Compound & System & Method & Remark & Marcus capture barrier (hole capture at charge +3) [eV] \\
\hline
baddeleyite-type hafnium oxide & Br substituting for O, O site, CN = 3 (Hf), d_avg = 2.08 Å, M = 1 μB (q = +4), 0 μB (q = +3) & r2SCAN meta-GGA & it has rearranged away from the named sites; one charge is never the lowest (negative U); one charge would lose its carrier to a band; the host also self-traps holes; from an extrapolated curve; such barriers missed their lab check, and real ones can be far lower & 0.57 \\